Computed values

Formula  Case  Theory  Remark  Eb(H) referenced to H interstitial 5.8 Å inside a-InGaZnO4, bound > 0, EF = EV of a-InGaZnO4 [eV]  Binding energy relative to interstitial H 5.8 Å into amorphous InGaZnO4, bound positive, midgap Fermi level of amorphous InGaZnO4 [eV]  Binding energy of H relative to interstitial H at 5.8 Å into the amorphous InGaZnO4, positive for bound, EF at the a-InGaZnO4 CBM [eV]
C replacing O, plus added H, near the interface of an amorphous HfO2 layer on amorphous InGaZnO4  3.7 Å from interface 2 on the amorphous InGaZnO4 side  DFT-HSE06  one site in one model; includes a wider rearrangement of the stack; an unsure charge correction; the passivant doesn't stay bonded at the defect; its depth differs with its charge; not checked against measurements  -0.73  -0.73  -0.51